Pd2PtSc (space group #123), under 15 GPa pressure | AM05 | electronic DOS in a window of about ±0.2 eV centered on the Fermi energy: 0.718 states/eV per atom | average Fermi velocity: 3.713 10⁵ m/s
InAl3SbAs3 (space group Pm) | PBEsol | calculated minimum direct energy gap: 0.615 eV
cubic perovskite VCsF3 | SevenNet-l3i5 (machine-learned potential) | Voigt–Reuss–Hill shear modulus: 36.90 GPa | Young's modulus E in the Hill approximation: 95.24 GPa | polycrystalline Poisson's ratio ν (Hill average): 0.290 | vL (polycrystal): 5.060 km/s | polycrystalline transverse sound velocity: 2.749 km/s | Debye temperature derived from elastic moduli: 359.5 K
Cu2CaTe2 (space group #164) | SevenNet-l3i5 (machine-learned potential) | softest optical mode frequency at q = 0 (negative if unstable): 29.27 1/cm
Ag6IrSc (space group #225) | PET-MAD-S 1.6 (machine-learned potential) | formation energy: 0.06 eV/atom
AlGaInN3 (space group #156), under 10 GPa pressure | PBEsol | calculated minimum direct energy gap: 0.934 eV
Ni3CoSi8 (space group #221), under uniaxial strain of -2.25% in the [110] direction | r2SCAN | volume: 12.7 Å3/atom
AgCuSrGeS3Se (space group #1), under 4 GPa pressure | HSE06 (remark: without LO-TO splitting) | highest-frequency Γ mode without LO–TO splitting: 424 1/cm
CoY2Ge (space group #38) | r2SCAN | volume: 21.4 Å3/atom
AuAgSr2O4 (space group #12), biaxially strained by +1% in the (100) plane | PBEsol+D3(BJ) | calculated minimum direct energy gap: 0.902 eV
solid hydrogen peroxide (HO), biaxially strained by +0.8% in the (110) plane | DD-r2SCANH | calculated band-gap energy: 10.53 eV
ordered SrS0.25Se0.75 (space group #47) | LDA (remark: doubtful: it includes the strain energy of another functional's geometry) | formation energy: -2.15 eV/atom